DFT results

## S in place of one Si atom 5.3 Å below the Si-terminated ZrSi2(021) surface, axes c < a < b
rev-vdW-DF2 results
height of S above the clean surface's top atoms: -5.24 Å
displacement of S from the lattice site: 0.05 Å
distance from S to the nearest Si: 2.71 Å
distance from S to the nearest Zr: 2.75 Å
Bader charge of S: -1.00 e
largest displacement of a host atom: 0.16 Å